DFT results

## Ga$_{5}$Co$_{2}$Sr (Immm, No. 71)
DFT-PBEsol results
compression modulus: 75 GPa

## Pb$_{3}$CdS$_{3}$Se (R3m, No. 160), at the lattice parameters of MgPb$_{3}$S$_{3}$Se
DFT-PBEsol results
harmonic mean of the directional hole effective masses: 0.314 m_e

## CuNi$_{2}$Mo (I4/mmm, No. 139), at the lattice parameters of MoPd$_{2}$Cu
DFT-r2SCAN results
net spin moment: 0.32 μB per atom

## Zn$_{2}$SbNi$_{3}$O$_{8}$ (R$\bar{3}$m, No. 166)
DFT-HSE06 results
remark: not the ground state
DOS within ~0.4 eV of E$_{F}$: 0.129 states/eV per atom
spin polarization near E$_{F}$: 100 %
largest local magnetic moment (spin contribution): 1.564 μB